formula; space group; method; result
Cu4SbP10; R3m; DFT-r2SCAN; "elastic constant (C11) 146 GPa; elastic constant (C12) 46.5 GPa; elastic constant (C13) 40.3 GPa; elastic constant (C33) 203 GPa; elastic constant (C44) 53.7 GPa; elastic constant (C14) 16.2 GPa"
O₁₂WY₆; No. 148; DFT-r2SCAN; "elastic constant (C11) 248 GPa; elastic constant (C12) 122 GPa; elastic constant (C13) 97.6 GPa; elastic constant (C33) 274 GPa; elastic constant (C44) 79.6 GPa; elastic constant (C14) -6.8 GPa"
C₁₄H₂₀N₂O; No. 2; r2SCAN+rVV10; "elastic constant (C44) 7.2 GPa; elastic constant (C55) 7.7 GPa; elastic constant (C66) 7.5 GPa; elastic constant (C14) 0.3 GPa; elastic constant (C15) 1.2 GPa; elastic constant (C16) -4.4 GPa"
V3Zn4; P21/m; DFT-r2SCAN; elastic constant (C46) 12.0 GPa